Simulation summary

Within r2SCAN, SmCuIn [P6̄2m, No. 189] is found to have a states at the Fermi level of 0.50 per eV per atom.
Within r2SCAN, Ca₂PtGe [P2₁/m, No. 11] is found to have a states at the Fermi level of 0.31 per eV per atom.